Calculated properties

Q: What does r²SCAN give for Ti5AlTe2 (I4/mcm)?
A: The N(E_F) is 0.86 per eV per atom.

Task: estimate the r²SCAN+rVV10 result for C18H10F4I2OS (P-1).
Answer: S 3p electron count per atom (filled states) 2.8, sulfur 3p band centre (filled states only, valence band top at zero) -4.77 eV, I 5p electron count per atom (filled states) 4.8, iodine 5p band centre (filled states only, valence band top at zero) -1.70 eV, F 2p electron count per atom (filled states) 5.2 and fluorine 2p band centre (filled states only, valence band top at zero) -6.34 eV

Task: estimate the r²SCAN result for Y2RhIrAl4 (Amm2).
Answer: reflectivity for light of wavelength 450 nm 44 %, reflectivity for light of wavelength 550 nm 52 %, reflectivity for light of wavelength 633 nm 58 % and reflectivity for light of wavelength 650 nm 58 %

Q: What does r²SCAN give for Sc4Ni3Pt (R-3m)?
A: The optical dielectric constant (real part, 633 nm) is -1.7 and the imaginary permittivity ε″ at 633 nm is 7.2.

Q: What does r²SCAN give for V6W5Mn (Immm)?
A: The V 3d contribution to N(E_F) in states per eV per V atom is 0.56, the W 5d contribution to N(E_F) in states per eV per W atom is 0.36 and the Mn 3d contribution to N(E_F) in states per eV per Mn atom is 0.59.

Task: estimate the r²SCAN+rVV10 result for SnSb2Te3 (P-3m1).
Answer: N(E_F) 0.50 per eV per atom

Task: estimate the r²SCAN result for La8FeNi2 (C2/m).
Answer: shear modulus μ 10.8 GPa, Young's modulus E 28.4 GPa, Poisson's ratio (μ) 0.31, density ρ 6.10 g/cm3, B 25.3 GPa and A_U 0.86

Q: What does r²SCAN give for CaRuSn4 (I4/mcm)?
A: The C_abs/V of a small sphere in water (400–700 nm) is 13 μm²/μm³ and the C_abs/V of a small sphere in water (700–1350 nm) is 4.1 μm²/μm³.

Q: What does r²SCAN shifted to the HSE06 gap give for RbLi2(OH)3 (P21/m)?
A: The n_∞ is 1.55, the electronic part of the relative permittivity (ε_el) is 2.39, the real refractive index (589 nm) is 1.56, the birefringence in the long-wavelength limit is 0.030, the birefringence value (Δn) at λ = 589 nm is 0.031 and the Abbe number is 64.

Task: estimate the r²SCAN result for FeIr5Al6 (Cmmm).
Answer: optical dielectric constant (real part, 633 nm) 3.6 and imaginary permittivity ε″ at 633 nm 15

Task: estimate the r²SCAN shifted to the HSE06 gap result for PdSiSe (Pca21).
Answer: n_∞ 4.57, electronic part of the relative permittivity (ε_el) 20.9, real refractive index (589 nm) 5.17, birefringence in the long-wavelength limit 0.093, birefringence value (Δn) at λ = 589 nm 0.736 and photon energy at which the direct absorption coefficient reaches 1 μm⁻¹ 0.90 eV

Q: What does r²SCAN+rVV10 give for Hg3USe2Cl6 (C2/m)?
A: The ⟨q_Bader⟩(Hg) is 0.58 e, the ⟨q_Bader⟩(U) is 2.39 e, the ⟨q_Bader⟩(Se) is -0.15 e and the ⟨q_Bader⟩(Cl) is -0.64 e.